1. Rb2BaSn2Se4 (C2/m), P substituting for Se (6-fold site), 1 in 12: PET-MAD-S 1.6 (machine-learned potential) substitution energy 1.77 eV
2. MnRu2Sb (Fm-3m), Co substituting for Mn, 1 in 8: LDA substitution energy 0.43 eV
3. TiSn$_{3}$S$_{4}$Te$_{4}$ (C2/m, No. 12), Cl at the S position, 1 in 12: LDA (remark: doubtful: it includes the strain energy of another functional's geometry) substitution energy -1.05 eV
4. ScSCl (Pmmn, No. 59), Sn at the Sc position, 1 in 8: MS-B86bl (remark: doubtful: it includes the strain energy of another functional's geometry) substitution energy 4.98 eV
5. Ni$_{2}$Cu$_{3}$Al$_{3}$ (P$\bar{6}$2m, No. 189), Ga at the Al position, 1 in 9: BEEF-vdW substitution energy 0.46 eV
6. Hf$_{3}$Zr$_{3}$CN$_{3}$ (Cm, No. 8), Bi at the Hf position (next to 3 N), 1 in 9: rev-vdW-DF2 (remark: doubtful: it includes the strain energy of another functional's geometry) substitution energy 2.29 eV
7. ordered Mg$_{2}$IrGe$_{0.5}$Si$_{0.5}$ (P$\bar{6}$m2, No. 187), Sb at the Ge position, 1 in 4: HSE06 (remark: doubtful: it includes the strain energy of another functional's geometry) substitution energy 0.49 eV
8. CaLaSe2 (I41/amd), P substituting for Se, 1 in 16: GGA-PBEsol substitution energy 0.75 eV
9. Ga$_{6}$AlP$_{2}$As$_{5}$ (Cm, No. 8), Ge at the Ga position (site 6 of 6), 1 in 12: SG4 (remark: doubtful: it includes the strain energy of another functional's geometry) substitution energy 1.26 eV
10. tetragonal Fe2B (I4/mcm), Al substituting for B, 1 in 8: MACE-MPA-0 (machine-learned potential) substitution energy 1.92 eV
11. Ti$_{2}$Nb$_{4}$N$_{3}$ (Cm, No. 8), Hf at the Nb position (site 3 of 3), 1 in 12: HSE06 (remark: doubtful: it includes the strain energy of another functional's geometry) substitution energy -0.08 eV
12. ordered WSe$_{1.5}$Te$_{0.5}$ (Pmm2, No. 25), Cl at the Te position, 1 in 4: optB88-vdW (remark: doubtful: it includes the strain energy of another functional's geometry) substitution energy -0.10 eV
13. In2AlAs2Sb (I-4m2), Si substituting for As, 1 in 10: r²SCAN (remark: doubtful) substitution energy 1.71 eV
14. Ti$_{2}$Ge (I4/mcm, No. 140), Al at the Ge position, 1 in 8: TM (remark: doubtful: it includes the strain energy of another functional's geometry) substitution energy 1.36 eV
15. Ti$_{4}$GaC$_{2}$Se (P$\bar{6}$m2, No. 187), vanadium at the Ti position (site 2 of 2), 1 in 16: HSE06 substitution energy 0.67 eV
16. Sn3Si5Ge8 (Pm), B substituting for Si (site 3 of 5), 1 in 10: r2SCAN+rVV10 substitution energy 1.11 eV
17. CaGa2O4 (Fd-3m), Cd substituting for Ca, 1 in 4: r2SCAN+D3(BJ)-ATM substitution energy 3.55 eV
18. AuCu5Sn6 (R-3), As substituting for Sn, 1 in 12: GGA-PBEsol substitution energy 0.35 eV
19. Ti$_{3}$PtSi$_{4}$ (Pm, No. 6), W at the Ti position (site 3 of 3), 1 in 12: r²SCAN substitution energy 1.65 eV
20. BaNi$_{2}$Al$_{9}$ (P6/mmm, No. 191), Ag at the Ni position, 1 in 4: LAK (remark: doubtful: it includes the strain energy of another functional's geometry) substitution energy 3.22 eV
21. Rh$_{7}$Pd (Fm$\bar{3}$m, No. 225), Au at the Pd position, 1 in 4: OFR2 (remark: doubtful: it includes the strain energy of another functional's geometry) substitution energy 0.53 eV
22. ZrSnS$_{2}$Se$_{2}$ (P$\bar{1}$, No. 2), Al at the Sn position, 1 in 4: LDA (remark: doubtful: it includes the strain energy of another functional's geometry) substitution energy -0.82 eV
23. Hf$_{2}$WAl$_{3}$ (R$\bar{3}$m, No. 166), Sn at the Al position, 1 in 12: PET-MAD-S 1.6 (machine-learned potential) substitution energy 0.92 eV
24. ordered In$_{0.8}$Al$_{0.2}$As$_{0.2}$Sb$_{0.8}$ (P1, No. 1), Sn at the In position (site 4 of 4), 1 in 12: SevenNet-l3i5 (machine-learned potential) substitution energy 0.47 eV
25. NaAgIn$_{2}$Te$_{4}$ (I$\bar{4}$2m, No. 121), Cd at the In position, 1 in 8: GGA-PBEsol substitution energy 0.46 eV
26. Ni5O8 (R-3m), F substituting for O (3-fold site), 1 in 16: r²SCAN (remark: doubtful: it includes the strain energy of another functional's geometry) substitution energy -1.35 eV
27. HfPdNiAl (P6$_{3}$mc, No. 186), Au at the Ni position, 1 in 8: MS-B86bl (remark: doubtful: it includes the strain energy of another functional's geometry) substitution energy -0.18 eV
28. B1 titanium carbide, Pd at the Ti position, 1 in 16: MACE-MPA-0 (machine-learned potential) substitution energy 4.86 eV
29. Ca$_{2}$AuAg (Fm$\bar{3}$m, No. 225), Cu at the Au position, 1 in 8: LDA (remark: doubtful: it includes the strain energy of another functional's geometry) substitution energy 1.64 eV
30. full-Heusler FeCo$_{2}$Ge, Mg at the Co position, 1 in 16: SevenNet-l3i5 (machine-learned potential) substitution energy 0.94 eV
31. MoPt2-type WPt$_{2}$, In at the W position, 1 in 9: mBEEF (remark: doubtful: it includes the strain energy of another functional's geometry) substitution energy 0.79 eV
32. perovskite YGaO$_{3}$ (Pnma, No. 62), Al at the Ga position, 1 in 8: BEEF-vdW (remark: doubtful: it includes the strain energy of another functional's geometry) substitution energy -3.11 eV